amorphous InGaZnO4 of low density (5.24 g/cm³), In atom (bonded to 5 O; 3.35 Å from the defect) at interstitial H (charge -1; as H on metal; nearest metals Zn at 1.6 Å, Zn at 1.7 Å, In at 3.3 Å, Zn at 3.4 Å and Zn at 3.4 Å) | LAK on r2SCAN geometries (remark: such values missed their lab check, which had only other elements; a learned potential made the glass; usually not the lowest form at this charge; the sign means little, as η is near 1) | C_Q (e²qQ/h) of ¹¹⁵In 218 MHz
amorphous In2O3, In atom (bonded to 6 O; to 5 O without the defect; 3.10 Å from the defect) at an O vacancy (charge 0; the missing O was bonded to 4 In; nearest metals In at 1.8 Å, In at 2.2 Å, In at 2.9 Å, In at 3.0 Å and In at 3.1 Å) | LAK on r2SCAN geometries (remark: such values missed their lab check, which had only other elements; a learned potential made the glass; it may ionize in a larger cell; includes a lasting rearrangement of the glass) | C_Q (e²qQ/h) of ¹¹⁵In 191 MHz
amorphous In-Ga-Zn oxide (In:Ga:Zn = 3:1:2), In atom (bonded to 5 O at 2.05 to 2.33 Å), defect-free, quenched sample 5 | r2SCAN with semicore states (remark: such values missed their lab check, which had only other elements; a learned potential made the glass) | C_Q (e²qQ/h) of ¹¹⁵In 305 MHz
a-InGaZnO (In:Ga:Zn = 10:1:1), In atom (bonded to 4 O; to 5 O without the defect; 3.33 Å from the defect) at interstitial H (charge -1; as a hydroxyl; nearest metals In at 2.6 Å, Ga at 2.7 Å, In at 2.7 Å, In at 3.1 Å and Zn at 3.2 Å) | LAK on r2SCAN geometries (remark: such values missed their lab check, which had only other elements; a learned potential made the glass; metals trap two of the electrons, and in HSE06 such forms are almost never as stable as charge +1; includes a lasting rearrangement of the glass; the sign means little, as η is near 1) | C_Q (e²qQ/h) of ¹¹⁵In -248 MHz
a-InGaZnO (In:Ga:Zn = 2:1:1), In atom (bonded to 5 O; to 6 O without the defect; 3.39 Å from the defect) at an O vacancy (charge 0; the missing O was bonded to 3 In and 1 Ga; nearest metals In at 1.8 Å, Ga at 1.9 Å, In at 2.6 Å, In at 3.4 Å and In at 3.6 Å) | LAK on r2SCAN geometries (remark: such values missed their lab check, which had only other elements; a learned potential made the glass) | C_Q (e²qQ/h) of ¹¹⁵In -303 MHz
a-InGaZnO (In:Ga:Zn = 2:1:3), In atom (bonded to 5 O at 2.07 to 2.23 Å), defect-free, quenched sample 2 | HSE06 on r2SCAN geometries (remark: such values missed their lab check, which had only other elements; a learned potential made the glass) | C_Q (e²qQ/h) of ¹¹⁵In 381 MHz
a-InGaO (In:Ga = 3:1), In atom (bonded to 6 O; 3.66 Å from the defect) at an O vacancy holding one H (charge +1; as H on metal; the missing O was bonded to 2 In and 1 Ga; nearest metals Ga at 1.8 Å, In at 2.6 Å, In at 2.6 Å, Ga at 2.9 Å and In at 3.6 Å) | r2SCAN meta-GGA (remark: such values missed their lab check, which had only other elements; a learned potential made the glass) | C_Q (e²qQ/h) of ¹¹⁵In -96 MHz | η (EFG) 0.74
amorphous In-Ga-Zn oxide (In:Ga:Zn = 2:1:2), In atom (bonded to 5 O; 3.85 Å from the defect) at an O vacancy (charge +2; the missing O was bonded to 2 In, 1 Ga and 1 Zn; nearest metals Zn at 1.9 Å, Ga at 2.0 Å, In at 2.4 Å, In at 2.6 Å and Ga at 3.3 Å) | r2SCAN meta-GGA (remark: such values missed their lab check, which had only other elements; a learned potential made the glass; the sign means little, as η is near 1) | C_Q (e²qQ/h) of ¹¹⁵In -145 MHz | η (EFG) 0.97
a-InGaZnO (In:Ga:Zn = 4:1:1), In atom (bonded to 5 O; 3.52 Å from the defect) at interstitial H (charge -1; as a hydroxyl; nearest metals In at 2.3 Å, Zn at 2.4 Å, In at 2.6 Å, In at 2.7 Å and In at 3.4 Å) | LAK on r2SCAN geometries (remark: such values missed their lab check, which had only other elements; a learned potential made the glass; it may ionize in a larger cell; metals trap two of the electrons, and in HSE06 such forms are almost never as stable as charge +1; includes a lasting rearrangement of the glass) | C_Q (e²qQ/h) of ¹¹⁵In -104 MHz